Zn2Cd3Se2Te3 (Imm2), at a pressure of 2 GPa
functional: B3PW91
theoretical min. direct gap: 1.867 eV

Ta4C2SiGe (P-6m2)
functional: TM
density of states within about 0.2 eV of the Fermi energy: 0.319 states/eV per atom

NaZnSeH (R-3m), -1.5% (11-20) biaxial strain
functional: M06-SX
theoretical E_gap: 3.67 eV

AlB2-type vanadium diboride (P6/mmm), -1.5% uniaxial strain parallel to [0001]
functional: DFT-r2SCAN
mean ε_trans: 0.232 %

GaAlNP (Pmc2_1), at a pressure of 6 GPa
functional: HSEsol
theoretical min. direct gap: 1.225 eV

LuZrTaO6 (P4_2nm)
functional: SevenNet-l3i5 (machine-learned potential)
bulk modulus K: 194 GPa

Ag3Al (I4/mmm)
functional: DFT-PBEsol
volume: 16.2 Å3/atom

TaMoN2 (Pmn21)
functional: DFT-PBEsol
bulk modulus K: 259 GPa